With r²SCAN, we obtain for Rb2Mg(TeO3)2 (space group R-3m) a principal EFG component V_zz at the Rb site of -5.99 ×10²¹ V/m², a η_Q(Rb) of 0.00, a Rb quadrupolar coupling magnitude of 19.3 MHz, a highest Rb NQR frequency of 9.66 MHz, a principal EFG component V_zz at the Mg site of -0.24 ×10²¹ V/m² and a η_Q(Mg) of 0.00.
Calculations on Ca3Ni4Ga4 (space group I-43m) with r²SCAN yield a principal EFG component V_zz at the Ca site of -5.63 ×10²¹ V/m², a η_Q(Ca) of 0.00, a Ca quadrupolar coupling magnitude of 5.56 MHz, a highest Ca NQR frequency of 1.19 MHz, a principal EFG component V_zz at the Ni site of -0.63 ×10²¹ V/m² and a η_Q(Ni) of 0.00.
With r²SCAN, we obtain for CaBiO3 (space group Pnma) a principal EFG component V_zz at the Ca site of 3.44 ×10²¹ V/m², a η_Q(Ca) of 0.48, a Ca quadrupolar coupling magnitude of 3.39 MHz, a highest Ca NQR frequency of 0.710 MHz, a principal EFG component V_zz at the Bi site of -26.4 ×10²¹ V/m² and a η_Q(Bi) of 0.84.
With r²SCAN, we obtain for BaPtSi4 (space group C2/m) a principal EFG component V_zz at the Ba site of 6.84 ×10²¹ V/m², a η_Q(Ba) of 0.63, a Ba quadrupolar coupling magnitude of 39.0 MHz and a highest Ba NQR frequency of 20.7 MHz.
With r²SCAN, we obtain for phenakite (Be2SiO4) a principal EFG component V_zz at the Si site of 0.81 ×10²¹ V/m² and a η_Q(Si) of 0.42.
With r²SCAN, we obtain for Lu3Os4Si13 (space group Pm-3n) a principal EFG component V_zz at the Lu site of 28.0 ×10²¹ V/m², a η_Q(Lu) of 0.00, a Lu quadrupolar coupling magnitude of 2364 MHz and a highest Lu NQR frequency of 507 MHz.
With r²SCAN, we obtain for Ce3Cu4Ge4 (space group Immm) a principal EFG component V_zz at the Cu site of -1.65 ×10²¹ V/m², a η_Q(Cu) of 0.73, a Cu quadrupolar coupling magnitude of 8.76 MHz and a highest Cu NQR frequency of 4.76 MHz.
With r²SCAN, we obtain for Li6TeS2 (space group I4/mmm) a principal EFG component V_zz at the Te site of 11.4 ×10²¹ V/m², a η_Q(Te) of 0.00, a principal EFG component V_zz at the S site of -1.16 ×10²¹ V/m², a η_Q(S) of 0.00, a S quadrupolar coupling magnitude of 1.94 MHz and a highest S NQR frequency of 0.971 MHz.